| formula | symmetry | case | method | remark | heat of formation [eV per atom] |
|---|---|---|---|---|---|
| Ga4SSe3 | C2/m, #12 | sheet, 1-layer | rVV10 | - | -0.54 |
| Hg2Mg3SSeTe3 | Pm, #6 | - | DFT (PBEsol) | - | -0.63 |
| NbW3Pt2Al6 | R3m | - | AM05 | doubtful: it includes the strain energy of another functional's geometry | -0.41 |
| Nb2Pt5Ta2 | Immm, #71 | - | r2SCAN meta-GGA | - | -0.55 |
| AlAsGaInP2 | C2, #5 | - | DFT-LDA | doubtful: it includes the strain energy of another functional's geometry | -0.37 |
| Au4Ge3SiY4 | Cm, #8 | - | r2SCAN meta-GGA | - | -0.93 |
| Hf2PtS2Te4 | Cm, #8 | - | r2SCAN+D3(BJ) | - | -0.94 |
| Y3PdAl5 | P-62m | - | DFT (PBEsol) | - | -0.68 |
| FePtSb2Zr2 | I-42d, #122 | - | MS0 | doubtful: it includes the strain energy of another functional's geometry | -0.90 |
| PtSe4Y5 | I4/mmm, #139 | - | SOGGA | doubtful: it includes the strain energy of another functional's geometry | -1.66 |
| MgFeAlO4 | Imma | - | optB88-vdW | not the ground state; doubtful: it includes the strain energy of another functional's geometry | -2.61 |
| Hf3Se8Ti | P-3m1, #164 | - | DFT-LDA | doubtful: it includes the strain energy of another functional's geometry | -1.26 |
| Nb2Ta3W5 | P2/m, #10 | - | r2SCAN+SOC | doubtful: it includes the strain energy of another functional's geometry | -0.05 |
| S8Sn2TiV | P2/m, #10 | - | r2SCAN+D3(BJ) | - | -0.88 |
| Ga6P5Sb | Cm | - | HSE06 hybrid DFT | - | -0.29 |
| Ge2HfNbNi | C2/m, #12 | - | PET-OMat-S (machine-learned potential) | - | -0.57 |